Simulation summary

crystal & space group & functional & compression modulus [GPa] \\
\hline
Ti4SbN2S & P-6m2 & MACE-MPA-0 (machine-learned potential) & 176 \\
CdSn2As2 & R-3m, #166 & HSE & 54 \\
Sc5In3N8 & R-3m & PET-MAD-S 1.6 (machine-learned potential) & 193 \\
Sc3SeP2 & Immm & GGA-PBEsol & 100 \\
Ta4TiVN6 & P-6, #174 & MACE-MPA-0 (machine-learned potential) & 280 \\
Mg2SiGe2 & Cm, #8 & r²SCAN & 55 \\
YAg4Zn2 & I4/mmm & PET-OMat-S (machine-learned potential) & 84 \\
Cs5AgBr4 & I4/mmm, #139 & GGA-PBEsol & 11 \\
Zr3In2Zn & P4/mmm, #123 & GGA-PBEsol & 106 \\
GdSnO & C2/m, #12 & r²SCAN & 80 \\
ordered PbS0.8Se0.2 & C2/m, #12 & PET-OMat-S (machine-learned potential) & 49 \\
AlGaTe3 & Cc & GGA-PBEsol & 27 \\
HfInSe & P4/nmm & MACE-MPA-0 (machine-learned potential) & 88 \\
Sr6ZrO8 & Fm-3m, #225 & rigid-ion Morse (force field) & 71 \\
NbTa3CN3 & P3m1 & GGA-PBEsol & 340 \\
K5AuO2Te & P4/mmm, #123 & GGA-PBEsol & 25 \\
PtPdZn & I4mm, #107 & PET-OMat-S (machine-learned potential) & 170 \\
RhCu2In & I-4m2, #119 & MACE-MPA-0 (machine-learned potential) & 127 \\
HgCu & P-6m2, #187 & GGA-PBEsol & 104 \\
Sc2SnSe & R-3m & GGA-PBEsol & 78 \\
ordered ZnSe0.75Te0.25 & Cm, #8 & GGA-PBEsol & 60 \\
MgCu5 & Cmmm, #65 & MACE-MPA-0 (machine-learned potential) & 107 \\
V2Ru3 & I4/mmm, #139 & PET-OMat-S (machine-learned potential) & 231 \\
TiPt5 & Cmmm, #65 & MACE-MPA-0 (machine-learned potential) & 241 \\
Rb3AgI2 & Immm, #71 & LDA & 13 \\
Ti2ZnGe & I4/mmm, #139 & HSE & 131 \\
NiTeSe & Pmn2_1, #31 & GGA-PBEsol & 98 \\
KCa2TaO5 & Immm, #71 & MACE-MPA-0 (machine-learned potential) & 109 \\
Hf2N2AtBr & C2/c & PET-MAD-S 1.6+D3(BJ) (machine-learned potential) & 36 \\
FeCu2Al4 & I4/mmm, #139 & PET-OMat-S (machine-learned potential) & 107 \\
CsLiZrF6 & P312, #149 & GGA-PBEsol & 23 \\
Sc2InAlN4 & P2/m & PET-OMAD-S (machine-learned potential) & 207 \\